formula	symmetry	method	result
CaCo₆Ga₆	Immm, No. 71	r2SCAN	electrons per atom (filled shells, Co 3d) 7.8; band centre from the Fermi level (filled shells, Co 3d) -2.69 eV; electrons per atom (filled shells, Ga 4s) 1.2; band centre from the Fermi level (filled shells, Ga 4s) -6.70 eV; electrons per atom (filled shells, Ga 4p) 2.4; band centre from the Fermi level (filled shells, Ga 4p) -3.75 eV
C₁₄H₁₀O₂N₂Cl₂	P-1, No. 2	r2SCAN+rVV10	electrons per atom (filled shells, N 2p) 3.6; band centre from the valence band top (filled shells, N 2p) -6.56 eV; electrons per atom (filled shells, Cl 3p) 5.1; band centre from the valence band top (filled shells, Cl 3p) -3.20 eV
ZnC₂O₄·4H₂O	P3₁21, No. 152	r2SCAN+rVV10	electrons per atom (filled shells, Zn 3d) 10; band centre from the valence band top (filled shells, Zn 3d) -3.58 eV; electrons per atom (filled shells, H 1s) 0.4; band centre from the valence band top (filled shells, H 1s) -7.08 eV; electrons per atom (filled shells, C 2p) 1.9; band centre from the valence band top (filled shells, C 2p) -6.50 eV
SrLaCuRuO₆	Pc, No. 7	r2SCAN+U	electrons per atom (filled shells, La 5d) 1.1; band centre from the valence band top (filled shells, La 5d) -3.23 eV; electrons per atom (filled shells, La 4f) 0.2; band centre from the valence band top (filled shells, La 4f) -2.23 eV; electrons per atom (filled shells, Cu 3d) 9.1; band centre from the valence band top (filled shells, Cu 3d) -3.84 eV
CaLa3Rh2Si6	P6/mmm	r2SCAN	electrons per atom (filled shells, La 5d) 2.1; band centre from the Fermi level (filled shells, La 5d) -2.52 eV; electrons per atom (filled shells, La 4f) 0.2; band centre from the Fermi level (filled shells, La 4f) -1.71 eV; electrons per atom (filled shells, Rh 4d) 8.4; band centre from the Fermi level (filled shells, Rh 4d) -2.51 eV
La₅Ru₃Zn₂	I2₁3, No. 199	r2SCAN	electrons per atom (filled shells, La 5d) 2.3; band centre from the Fermi level (filled shells, La 5d) -1.90 eV; electrons per atom (filled shells, La 4f) 0.2; band centre from the Fermi level (filled shells, La 4f) -1.48 eV; electrons per atom (filled shells, Ru 4d) 7.5; band centre from the Fermi level (filled shells, Ru 4d) -1.86 eV
Nd₆Mg₂₃C	Fm-3m, No. 225	r2SCAN	electrons per atom (filled shells, Nd 5d) 2.7; band centre from the Fermi level (filled shells, Nd 5d) -1.25 eV; electrons per atom (filled shells, C 2p) 3.2; band centre from the Fermi level (filled shells, C 2p) -1.89 eV
ScInO3	R-3	r2SCAN	electrons per atom (filled shells, Sc 3d) 1.2; band centre from the valence band top (filled shells, Sc 3d) -2.12 eV; electrons per atom (filled shells, In 5s) 0.5; band centre from the valence band top (filled shells, In 5s) -4.46 eV; electrons per atom (filled shells, In 5p) 0.7; band centre from the valence band top (filled shells, In 5p) -2.73 eV